First-principles data

Task: estimate the DFT-r2SCAN result for Pd at the Si position in orthorhombic MgSiN$_2$ (1 in every 8 substituted).
Answer: lattice parameter a 5.353 Å, unit cell dimension b 6.491 Å, cell parameter along the c axis 5.021 Å, ⟨d⟩ from the doped site to its 4 NNs 2.018 Å and relative variation of the volume per atom 3.068 %